{"compound": "Bi3InSe6", "space_group": "Cmc21", "system": "Cd substituting for In, 1 in 4", "method": "HSE06", "substitutional energy [eV]": 1.1}
{"compound": "Pt3Ba2", "space_group": "Cmce", "system": "(1 1 0)-oriented surface, 4.9 Å slab", "method": "r²SCAN+D3(BJ)", "calculated minimum direct energy gap [eV]": 0.479}
{"compound": "NiCo2Fe5", "space_group": "Pm", "method": "v2-sregTM", "DOS within ~0.4 eV of E_F [states/eV per atom]": 0.754, "spin polarisation in the vicinity of the Fermi level [%]": -54.46, "max. atomic spin moment m_s [Bohr magnetons]": 2.647}
{"compound": "RuRh2Al3", "space_group": "P4/mmm", "system": "Pb substituting for Al (8-fold site), 1 in 12", "method": "PET-OMat-S (machine-learned potential)", "substitutional energy [eV]": 3.5}
{"compound": "Al3Co2RhHf3", "system": "(10-10) thin film, around 12 Å in thickness, indices relative to the ordered structure's axes", "method": "PBEsol", "DOS within ~0.2 eV of E_F [states/eV per atom]": 0.756}
{"compound": "AuAg3Se2", "space_group": "R32", "method": "PET-OMAD-S (machine-learned potential)", "modulus of rigidity (Hill average) [GPa]": 11.18, "Young's modulus (Voigt–Reuss–Hill average) [GPa]": 31.76, "C11 [GPa]": 70.41, "C12 [GPa]": 54.97, "C13 [GPa]": 53.59, "C33 [GPa]": 170.5}
{"compound": "SrCaMg4As2P2", "space_group": "Cmmm", "method": "LDA", "calculated band gap [eV]": 0.4}
{"compound": "NbPtCu", "space_group": "P-6m2", "system": "neutral Cu vacancy, 36-atom cell", "method": "HSE12s", "DOS within ~0.4 eV of E_F [states/eV per atom]": 0.526}
{"compound": "Rh9FeNb2", "space_group": "P4/mmm", "system": "substitutional Mn impurity at the Fe site (Mn_Fe), substitution level 1/4", "method": "r2SCAN", "DOS within ~0.4 eV of E_F [states/eV per atom]": 0.709, "spin polarisation in the vicinity of the Fermi level [%]": 9.40, "net spin magnetization integrated over the cell [Bohr magnetons]": 15.23, "max. atomic spin moment m_s [Bohr magnetons]": 3.759}
{"compound": "AuY2Si2", "system": "(100) thin film, around 10 Å in thickness, indices relative to the ordered structure's axes", "method": "PBEsol", "DOS within ~0.2 eV of E_F [states/eV per atom]": 0.536}
{"compound": "Pd3Al", "space_group": "P4/mbm", "system": "neutral Pd vacancy (site 2 of 3), 32-atom cell, Al-rich", "method": "PET-OMat-S (machine-learned potential)", "remark": "doubtful: a label or description may not fit the structure that was computed", "E_form [eV]": 0.5}
{"compound": "Sn2FeY6", "space_group": "P-62m", "system": "(10-10)-oriented surface, 7.0 Å slab", "method": "vdW-DF2", "calculated band gap [eV]": 0.0}
{"compound": "PdAu", "system": "(100) film, about 9 Å thick ({0001} on the underlying hexagonal axes), with Hg for the outermost Au", "method": "HSE06", "remark": "doubtful: the cells may differ in a second way, such as a distortion that only some of them made, so their differences needn't come from the stated change", "DOS within ~0.2 eV of E_F [states/eV per atom]": 0.294}
{"compound": "BiCa", "space_group": "P4/mmm", "method": "r2SCAN", "DOS within ~0.4 eV of E_F [states/eV per atom]": 0.337}
{"compound": "CoIr2Ge4", "system": "(110) thin film, thickness t ≈ 10 Å (ordered-cell indices), Si substitution at the outermost Ge sites", "method": "SG4", "vacuum work function [eV]": 4.7}
{"compound": "InFe2Y2", "space_group": "P2/m", "method": "PET-OMat-S (machine-learned potential)", "K_0 [GPa]": 76}
{"compound": "FeCrTa2", "space_group": "Fm-3m", "system": "neutral Cr vacancy defect (Vac_Cr), 32-atom simulation cell", "method": "r2SCAN", "DOS within ~0.4 eV of E_F [states/eV per atom]": 0.529}
{"compound": "ZnCo3", "space_group": "P4/mmm", "system": "(1 1 0)-oriented surface, 7.1 Å slab", "method": "r2SCAN", "surface energy per unit area [J m-2]": 2.1}
{"compound": "CaK2Br4", "system": "(100) thin film, around 12 Å in thickness, indices relative to the ordered structure's axes", "method": "HISS+SOC", "calculated minimum direct energy gap [eV]": 5.804}
{"compound": "Cu6TaTi2", "space_group": "P6/mmm", "system": "(10-10)-oriented surface, 12.6 Å slab", "method": "r2SCAN", "average nearest-neighbor distance ⟨d_NN⟩ [angstrom]": 2.475, "distance between the top and bottom atomic planes of the slab [angstrom]": 10.59, "minimum distance between any two atoms [angstrom]": 2.408}
{"compound": "Sn2AuPdLa", "space_group": "P4/nmm", "system": "(1 0 0)-oriented surface, 6.9 Å slab", "method": "r2SCAN", "average nearest-neighbor distance ⟨d_NN⟩ [angstrom]": 2.810, "distance between the top and bottom atomic planes of the slab [angstrom]": 5.216, "minimum distance between any two atoms [angstrom]": 2.618}
{"compound": "In3AlSe6", "space_group": "Cm", "system": "Hg substituting for In (4-fold site), 1 in 12", "method": "PBEsol+D3(BJ)", "remark": "doubtful: it includes the strain energy of another functional's geometry", "substitutional energy [eV]": 1.7}
{"compound": "AlTi2C MAX phase", "space_group": "P6_3/mmc", "system": "substitutional Sn impurity at the Al site (Sn_Al), 25% Sn doping", "method": "r2SCAN", "DOS within ~0.4 eV of E_F [states/eV per atom]": 0.371}
{"compound": "InBiS3", "space_group": "Pnma", "system": "substitutional As impurity at the Bi site (As_Bi), substitution level 1/8", "method": "optPBE-vdW", "remark": "doubtful: it includes the strain energy of another functional's geometry", "substitutional energy [eV]": 0.7}